Calculated properties

r2SCAN ΔSCF on r2SCAN+rVV10 geometries predicts that a surface Cu atom (bonded to 9 Cu, and to O of the adsorbate; 0.1 Å above the adsorbate-free surface's top heavy atom; one of 2 alike) beside intact adsorbed Al(OMe)3 on bare Cu(111) slab (areal coverage of 1.14 per square nanometer) (remark: its lab check passed, but had no case like this) has a BE(Cu 2p3/2) relative to the Fermi edge with single-line experimental calibration of 932.45 eV, a XPS chemical shift of Cu 2p3/2 from the substrate component of -0.36 eV, a Cu 2p3/2 BE shift from the substrate line (initial-state part only) of -0.30 eV and a final-state (screening) contribution to the Cu 2p3/2 binding energy shift from the substrate line of -0.06 eV.